{"compound": "the gas-phase reaction Sc(Me-amd)Cp2 → Sc(CH3NC(CH3)NCH2)Cp2 + H", "system": "Me-amd: N,N'-dimethylacetamidinate", "method": "PBE0-D3(BJ)", "remark": "not checked against measurements", "reaction enthalpy at 298 K [kJ/mol]": 340.3, "ΔS_reaction (T = 298 K, P = 1 bar) [J/(mol K)]": 105}
{"compound": "the product complex of the gas-phase ligand exchange Cu(acac)2 + SiH2Cl2 → CuH(acac) + SiHCl2OC(CH3)(CHC(CH3)(O))", "system": "doublet; acac: acetylacetonate", "method": "ωB97X-D3(BJ)", "copper–oxygen distance for the bond that the reaction cleaves [Å]": 3.16, "Cu–O Mayer BO (bond cleaved in the reaction)": 0.00, "silicon–hydrogen distance for the bond that the reaction cleaves [Å]": 1.65, "Si–H Mayer BO (bond cleaved in the reaction)": 0.51, "distance between the Cu and H atoms that become bonded in the reaction [Å]": 1.66, "Mayer bond order (MBO) of the Cu–H bond created during the reaction": 0.42}
{"compound": "RuHF → RuH + F (gas phase)", "method": "PBE0-D3(BJ)//ωB97X-D3(BJ)", "remark": "not checked against measurements; a ground state's spin is unsure", "bond dissociation energy D_0 [eV]": 4.30}
{"compound": "[ZrCl2(OH)2(H2O)2] = [ZrCl2(OH)3(H2O)]⁻ + H⁺ in aqueous solution", "method": "r²SCAN-D4/SMD//B3LYP-D4 with no outer waters and a literature proton hydration energy", "remark": "the same calculation in ωB97M-V/SMD missed its lab check; the method's mean absolute error on like measurements is 4.0 log units", "acid dissociation constant (pKa) at 25 °C": 4.9}
{"compound": "ScAg4", "space_group": "I4/m", "system": "r2SCAN structure", "method": "LAK", "average Fermi velocity [×10⁵ m/s]": 6.32}
{"compound": "one Ga atom on free-standing monolayer 1T-SnS2 with two S vacancies, one in each face and as close as they can be", "method": "HSE06+rVV10 on r²SCAN+rVV10 geometries", "remark": "the same calculation in r2SCAN+rVV10 missed its lab check", "binding energy at the most stable site, relative to the free atom (positive = bound) [eV]": 2.11, "relative energy of the deepest site (zero: adatom on pristine sheet) [eV]": 0.10}
{"compound": "process e⁻ + ZrCl2(OH) → ZrCl2⁻ + OH (DEA, gas phase)", "method": "CCSD(T)//ωB97X-D3(BJ)", "remark": "not checked against measurements", "minimum energy thermochemically required for the reaction at 0 K [eV]": 4.19}
{"compound": "monoclinic hafnium oxide", "space_group": "P21/c, monoclinic", "system": "complex of Si at the Hf position and Sn at the Hf position, charge -2, C1 symmetry, local vibrational mode: the 3rd highest of 3", "method": "r2SCAN", "remark": "its lab check passed, but had no case like this; the structure may be metastable in r2SCAN; may lie within the host's longitudinal optical band", "wave number within the harmonic approximation [cm⁻¹]": 838, "wavenumber ν̃ in the harmonic approximation (Si-30 replacing Si-28 on the defect's Si site) [cm⁻¹]": 831}